According to r2SCAN meta-GGA, AgCu2SbS4 (I-42m) has a rms displacement along one axis at 298 K (Ag) of 0.163 Å, a rms displacement along one axis at 298 K (Cu) of 0.143 Å, a rms displacement along one axis at 298 K (Sb) of 0.097 Å and a rms displacement along one axis at 298 K (S) of 0.113 Å.
At the r2SCAN meta-GGA level, LiPdIn2 (Fm-3m) shows a rms displacement along one axis at 298 K (Li) of 0.147 Å, a rms displacement along one axis at 298 K (Pd) of 0.121 Å and a rms displacement along one axis at 298 K (In) of 0.102 Å.